tetragonal NiRh2Ta [P4/mmm], neutral Rh on the Ni site (RhNi), 32-atom simulation cell, with respect to the elemental phases by HSE06 hybrid DFT (remark: doubtful: it includes the strain energy of another functional's geometry) -> energy of formation -0.67 eV
tetragonal CoLaSb2(100) surface [P4/nmm], d_slab = 6.5 Å by WC (remark: doubtful: it includes the strain energy of another functional's geometry) -> surface energy γ 1.07 J/m2
orthorhombic Co6FeMn5 [Cmmm] by DFT (PBEsol) -> density of states N(E) averaged over approximately E_F ± 0.4 eV 0.852 states/eV per atom, spin polarisation of the electronic states near the Fermi level 62.92 %, largest single-site spin moment (m_max) 2.778 μ_B
tetragonal BiO2Y2 [I4/mmm], Cd substituting for Y (CdY), 25% Cd doping by HSE06 hybrid DFT -> density of states N(E) averaged over approximately E_F ± 0.4 eV 0.167 states/eV per atom
tetragonal Au3Ca2Ga4Rh [P-4m2], neutral Rh on the Au site (RhAu) (4-fold site), 30-atom simulation cell, with respect to the elemental phases by r2SCAN meta-GGA -> energy of formation -0.76 eV
orthorhombic O5RbSr2Ta(010) surface [Immm], d_slab = 12.5 Å by SevenNet-0 (machine-learned potential) -> surface energy γ 0.89 J/m2
trigonal Br2ClCs3 [P-3m1] by HSE06 hybrid DFT -> computed VBM–CBM gap 5.54 eV
monoclinic AlGa3SeTe5 [Cm], N substituting for Se (NSe), 1 out of 5 by r2SCAN meta-GGA -> substitutional energy 2.82 eV
LiFePO4 [Cmcm] by PBEsol+DMFT -> largest screened d-shell local moment in the paramagnetic phase 3.865 μ_B, max. instantaneous d moment 3.882 μ_B
rhombohedral AlY4Zn3 [R-3m], Mg substituting for Zn (MgZn) (site 2 of 2), 8.33% Mg doping by DFT (PBEsol) -> density of states N(E) averaged over approximately E_F ± 0.4 eV 0.815 states/eV per atom
CsCl-type ruthenium monoaluminide by MS-PBEl -> density of states N(E) averaged over approximately E_F ± 0.4 eV 0.753 states/eV per atom
triclinic P4Re3 [P-1], neutral P vacancy (VP) (next to 1 P and 4 Re), 35-atom host supercell by TM -> density of states N(E) averaged over approximately E_F ± 0.4 eV 0.429 states/eV per atom
rhombohedral AgCl6Mo [R-3], Nb substituting for Mo (NbMo), 1 out of 4 by r2SCAN meta-GGA -> unit-cell edge length a 6.220 Å, unit-cell edge length c 17.19 Å, avg. dopant–NN distance (6 neighbors) 2.365 Å, ΔV/V (per-atom volumes) 1.596 %
hexagonal Sn2Ta(0001) surface [P6422], d_slab = 7.4 Å by r²SCAN-L (remark: doubtful: it includes the strain energy of another functional's geometry) -> surface energy γ 1.22 J/m2
Zr2VTe6 [C2/m] by r²SCAN+rVV10 -> density of states N(E) averaged over approximately E_F ± 0.2 eV 0.411 states/eV per atom, spin polarisation of the electronic states near the Fermi level 51.30 %, largest single-site spin moment (m_max) 1.933 μ_B
trigonal Al6Cu3Rh(11-20) surface [P3m1], d_slab = 8.3 Å by r²SCAN+D3(BJ) (remark: doubtful: it includes the strain energy of another functional's geometry) -> surface energy γ 1.72 J/m2